Calculated properties

low-density amorphous InGaZnO$_4$ (5.24 g/cm³), O atom (bonded to 1 In, 1 Ga and 1 Zn; 3.90 Å from the defect) at interstitial H (charge +1; as a hydroxyl; nearest metals Ga at 2.4 Å, Zn at 2.5 Å, In at 2.9 Å, Zn at 2.9 Å and Zn at 3.0 Å) by r²SCAN (remark: such values missed their lab check; a learned potential made the glass; includes a lasting rearrangement of the glass) => ¹⁷O QCC (C_Q) 3.08 MHz, η (EFG) 0.74